DFT results

Within HSE06, Ge on Si's site next to a vacancy of Si in diamond cubic Si (space group Fd-3m) (charge -1, spin 3/2, about C3v symmetry, nucleus: Si with 3 Si at 2.36 to 2.37 Å, with the most spin, mean of 3 alike) (remark: the ground state is unsure; the isotropic part lacks core polarization) is found to have a ²⁹Si a$_{iso}$ of -154 MHz and an anisotropic ²⁹Si hyperfine constant b (A∥ = a + 2b) of -15.0 MHz.
The vacancy-oxygen pair (Vac$_\text{Si}$–O$_\text{i}$) in 4H-carborundum (space group P6$_3$mc, No. 186) (4H polytype, charge +1, spin 1/2, on the hexagonal site of Si, about Cs symmetry, nucleus: Si with 4 C at 1.84 to 1.89 Å, 1.84 Å from the atom with the most spin, mean of 3 alike) was studied in DD-PBE0 on HSE06 geometries (remark: a lower, rearranged state exists; the isotropic part lacks core polarization), where its ²⁹Si a$_{iso}$ equals 29.0 MHz and its anisotropic ²⁹Si hyperfine constant b (A∥ = a + 2b) equals 0.61 MHz.
Carbon incorporated on the nitrogen sublattice in beta-trisilicon tetranitride (charge 0, spin 1/2, on the N site with 3 Si at a mean 1.73 Å, about C3h symmetry, nucleus: Si with 3 N at 1.73 to 1.74 Å and 1 C at 1.81 Å, 1.81 Å from the atom with the most spin, mean of 3 alike) was studied in PBEsol on HSE06 geometries (remark: the isotropic part lacks core polarization), where its ²⁹Si a$_{iso}$ equals 29.7 MHz and its anisotropic ²⁹Si hyperfine constant b (A∥ = a + 2b) equals -1.30 MHz.
The oxygen-oxygen pair (O$_\text{i}$–O$_\text{i}$) in quartz (silicon(IV) oxide) (space group P3$_2$21, No. 154) (charge -1, spin 1/2, about C1 symmetry, nucleus: Si with 5 O at 1.63 to 1.97 Å, 2.72 Å from the atom with the most spin) was studied in r2SCAN on HSE06 geometries (remark: the isotropic part lacks core polarization), where its ²⁹Si a$_{iso}$ equals 7.43 MHz and its anisotropic ²⁹Si hyperfine constant b (A∥ = a + 2b) equals -0.74 MHz.